monoclinic Cu2TiF8 in C2/m, #12 | r2SCAN+U | ΔE_f -2.63 eV/atom
trigonal Ni2RuRh2 in P-3m1, #164 | r2SCAN meta-GGA | ΔE_f 0.09 eV/atom